Within PBEsol, LuInN₂ in P3m1 (remark: doubtful) is found to have a directionally averaged hole effective mass (harmonic mean) of 1.502 mₑ.